- cubic La6 Mg23 Si1 (space group Fm-3m): r2SCAN calculated band gap 0.00 eV
- orthorhombic Ge1 Mg2 Te4 (space group Pnma): r2SCAN volume 30.7 Å³/atom
- trigonal Ag2 K1 Sb2 Sr1 (space group P-3m1): r2SCAN formation energy -0.60 eV/atom
- FeF4 (space group C2/c): r2SCAN+U calculated band gap 1.77 eV
- triclinic O6 U1 W1 (space group P1): r2SCAN+U density 7.11 g/cm³, energy above competing phases 48 meV/atom
- MoOF4 (space group P4/n), gap: G0W0: the Bethe-Salpeter equation (on r2SCAN's bands, from G0W0's gap) calculated photon energy of the first bright exciton (counted from G0W0's gap) 4.84 eV
- cubic Al2 Au1 Pd1 (space group Fm-3m): r2SCAN formation energy -0.59 eV/atom
- CdAu2SnS4 (space group C2/c): HSEsol volume 23.1 Å³/atom
- cubic Al1 La3 O1 (space group Pm-3m): r2SCAN+rVV10 bulk modulus 73 GPa
- Ag2CdSnTe4 (space group I-4), temperature: 300, bands: hse06, carriers: holes, doping: 19: strained cells' stresses (r2SCAN) longitudinal modulus, as AMSET was given it 59 GPa
- triclinic Al2 As5 Cu1 Si2 (space group P1): r2SCAN shear modulus 48 GPa, Young's modulus 120 GPa
- SrZn2Sb2 (space group P-3m1): r2SCAN shear modulus 19 GPa, Young's modulus 50 GPa